Simulation summary

SnBa₃N in P6₃/mmc, (112̄0) surface, 7.6 Å film by vdW-DF3-opt2 => work function 2.56 eV
Ga₂Au₂CaSr in P3̄m1, (112̄0) surface, 6.8 Å film by HSE06 => density of states within about 0.2 eV of the Fermi level 0.596 states/eV per atom
Al₄Ga₆As₃NP₆ in C2 by PBEsol => hole mass (harmonic mean over directions) 0.257 m_e, energy of mixing from Ga3Al2N2P3 and Ga3Al2As2P3 in the I-4m2 structure 2.811 meV/atom
Mo₄BSi in P4/mcc, (101) surface, 9.2 Å film by r2SCAN+SOC => work function 4.21 eV
NbSi₄C₅ in P3m1, Ta replacing Nb (TaNb), 1 in 7 by PBEsol => substitution energy -0.15 eV
NbRuCo4 in F-43m, Ta substituting for Nb, 1 in 4 by PBEsol => density of states within about 0.4 eV of the Fermi level 1.328 states/eV per atom, spin polarisation near the Fermi level -37.82 %, net spin moment of the cell 23.39 μB, largest spin moment on one atom 1.400 μB
PdZn3 in C2/m, neutral N interstitial, 32-atom cell by r2SCAN => largest shift of a host atom 0.181 Å
stannite SnHgCu₂Te₄, Ru replacing Sn (RuSn), 1 in 4 by r2SCAN => lattice constant a 6.228 Å, lattice constant c 12.17 Å, mean distance from the doped site to its 4 nearest neighbours 2.543 Å, change in volume per atom -2.560 %
AlAgPdPt in P4mm, neutral Pd-on-Ag antisite defect (PdAg), 32-atom cell by HISS => density of states within about 0.4 eV of the Fermi level 0.218 states/eV per atom
Ga₈P₅As₃ in R3m, neutral missing P atom (VP) (site 5 of 5), 48-atom cell, from the pure elements by HSE06 (remark: doubtful: it includes the strain energy of another functional's geometry) => formation energy 3.88 eV
Ga₆P₂As₃Sb in Pmm2, neutral P self-interstitial (Pᵢ), 24-atom cell by LDA => calculated gap between filled and empty levels 0.000 eV
AlLiSi₂O₆ in C222 by SCAN => calculated widest gap near the Fermi level 5.560 eV, calculated gap between filled and empty levels 5.560 eV
Zn₂Au₅ in C2/c, (001) surface, 7.3 Å film by HSE12 => calculated band gap 0.00 eV
NaH₂S₂O₄ in C2, As replacing S (AsS) (2-fold site), 1 in 8 by PET-OMat-S (machine-learned potential) => substitution energy 0.95 eV
Nb6WZn in I4/mmm, Cu substituting for Zn, 1 in 4 by PET-OMAD-S (machine-learned potential) => substitution energy 0.32 eV
Pd6Ag2B in Fm-3m, neutral Ag vacancy, 36-atom cell, from the pure elements by MACE-MPA-0 (machine-learned potential) => formation energy 1.48 eV
Cd3HgZn2Te6 in P1 by HSE06 => calculated widest gap near the Fermi level 1.285 eV, calculated gap between filled and empty levels 1.285 eV
NbS in P3̄m1, vanadium replacing Nb, 1 in 18 by SevenNet-l3i5 (machine-learned potential) => substitution energy 0.15 eV
Co₂HfP₂ in P3̄m1 by PBEsol (remark: without LO-TO splitting) => highest zone-center phonon 420 cm-1
SnPt₂SrAs in P2₁/m by OFR2 => density of states within about 0.2 eV of the Fermi level 0.463 states/eV per atom
ZnBa₂ in I4/mmm, Ag replacing Zn (AgZn), 1 in 9 by r2SCAN => lattice constant a 4.145 Å, lattice constant c 15.26 Å, mean distance from the doped site to its 8 nearest neighbours 3.508 Å, change in volume per atom 0.060 %
Sc5SbSe5, (100) film, about 12 Å thick (on the ordered crystal's own axes) by r2SCAN => work function 3.78 eV
ScAsTe in P4/nmm, (100) surface, 5.8 Å film by r2SCAN => calculated band gap 0.00 eV
triclinic TaBiO₄, Ge replacing Bi (GeBi) (site 2 of 2), 1 in 4 by r2SCAN => substitution energy 1.49 eV